Calculated properties

Formula  Space group  System  Theory  Remark  Result
AuCu3-type In3Sc  Pm-3m  -  PBE  -  DOS within ~0.2 eV of E_F 0.500 states/eV per atom
ScAuGe  P63mc  -0.5% biaxial strain in the (0001) plane  PBEsol  doubtful  DOS within ~0.2 eV of E_F 0.182 states/eV per atom
CdPd2Ca2  Immm  -  LDA  -  DOS within ~0.2 eV of E_F 0.405 states/eV per atom
Ru3NbTi2  P4/mmm  -  PBEsol  -  DOS within ~0.2 eV of E_F 0.542 states/eV per atom; modulus of rigidity (Hill average) 101.0 GPa; Young's modulus (Voigt–Reuss–Hill average) 266.1 GPa; stiffness matrix element C11 405.3 GPa; stiffness matrix element C12 143.5 GPa; stiffness matrix element C13 175.4 GPa
VO  Pm-3m  -  LDA  -  DOS within ~0.2 eV of E_F 0.579 states/eV per atom
Nb2TaRu3  P4/mmm  -  PBE  -  DOS within ~0.2 eV of E_F 0.988 states/eV per atom
A15 AlMo3  Pm-3n  -  PBEsol  -  DOS within ~0.2 eV of E_F 0.424 states/eV per atom
MoTa2CN2  Amm2  -  LDA  -  DOS within ~0.2 eV of E_F 0.178 states/eV per atom